Simulation summary

monoclinic Zn4(C2O4)(PO4)2·2H2O (P21/c) was studied in r2SCAN+rVV10, where its bandgap pressure coefficient αP equals -42.5 meV/GPa, its calculated volumetric deformation potential of the energy gap equals 2.67 eV, its calculated hydrostatic deformation potential of the lowest direct gap (dE/d ln V) equals 2.56 eV and its bulk modulus equals 62.9 GPa.

Sr2AlGeAs (P21/m) was studied in r2SCAN+rVV10, where its bandgap pressure coefficient αP equals -25.0 meV/GPa, its calculated volumetric deformation potential of the energy gap equals 0.89 eV, its calculated hydrostatic deformation potential of the lowest direct gap (dE/d ln V) equals 1.37 eV and its bulk modulus equals 35.6 GPa.